DFT results

Formula & Space group & System & Method & Pt nearest-neighbour distance at the dislocation core (q = 0) [Å] & net atomic charge of Pt at the dislocation core from Löwdin population analysis, charge state 0 [e] & Lowest-energy site to core center distance (q = 0) [Å] & ΔV/V (Voronoi) of its most favorable site in the clean core (q = 0) [%] \\
\hline
Si & Fd-3m & interstitial Pt at the 30° Shockley partial, Burgers vector 1/6⟨112⟩, line along ⟨110⟩, glide plane (111), core structure: glide set, with its core atoms paired along the line, one defect per 15.4 Å of line & DFT-r2SCAN & 2.36 & 0.34 & 1.2 & 3.7 \\